{"compound": "In2Te3", "space_group": "Cc", "method": "r²SCAN+rVV10 and r²SCAN", "elastic stiffness constant C44 [GPa]": 12.4, "elastic stiffness constant C55 [GPa]": 10.0, "elastic stiffness constant C66 [GPa]": 12.3, "elastic stiffness constant C15 [GPa]": 0.4, "elastic stiffness constant C25 [GPa]": 0.1, "elastic stiffness constant C35 [GPa]": -0.4}
{"compound": "Zn2HgMgS4", "space_group": "I-42m, No. 121", "method": "r2SCAN meta-GGA", "vibrational Helmholtz energy A_vib at 50 K [meV per atom]": 37, "vibrational Helmholtz energy A_vib at 100 K [meV per atom]": 33, "vibrational Helmholtz energy A_vib at 200 K [meV per atom]": 15, "vibrational Helmholtz energy A_vib at 298 K [meV per atom]": -13, "vibrational Helmholtz energy A_vib at 600 K [meV per atom]": -141, "vibrational Helmholtz energy A_vib at 1000 K [meV per atom]": -370}
{"compound": "Ga2ZnTe2Se2", "space_group": "P1, No. 1", "method": "r²SCAN and r²SCAN+rVV10", "maximum Pockels coefficient r_max [pm/V]": 6.25, "max. electro-optic FOM (n³r) [pm/V]": 150, "highest n³r normalized by the relative permittivity in the field direction [pm/V]": 13.6}
{"compound": "Bi2Ba2S5", "space_group": "C2/m, No. 12", "system": "at 300 kelvin", "method": "r²SCAN+rVV10", "median heat-carrier MFP [nm]": 11, "median speed of heat-carrying phonons [km s⁻¹]": 1.8, "κ-weighted median phonon relaxation time [ps]": 5.9}